Simulation summary

[r2SCAN] O6PdTa2 (space group P42/mnm): E_form = -2.4 eV/atom
[MACE-MPA-0 (machine-learned potential)] Al3Fe2Ni (space group P4/mmm): E_form = -0.5 eV/atom
[r2SCAN] H7Na3Si (space group P4/mbm): E_form = -0.2 eV/atom
[PBEsol] AuZn5 (space group P4/mmm): E_form = 0.0 eV/atom